DFT results

Compound, Space group, System, Method, Remark, Phonon thermal conductivity at 200 K [W m-1 K-1], Phonon thermal conductivity at 400 K [W m-1 K-1], Phonon thermal conductivity at 600 K [W m-1 K-1]
4H-silicon carbide, #186, "Hf atom occupying a C lattice site, 4H polytype, hexagonal (h) C site, neutral, Hf relaxed off the site, like an interstitial beside a vacancy, 1e20 defects/cm³, averaged over directions", PBEsol (partly with r²SCAN force constants) + T-matrix and Boltzmann transport, "the same calculation in r2SCAN missed its lab check; from a small supercell, whose images affect the defect strongly; rough, as it relaxed to another structure than r2SCAN's; that move may be an artifact of one k-point; rough, as its distortion may be an artifact of one k-point", 99.0, 65.5, 52.0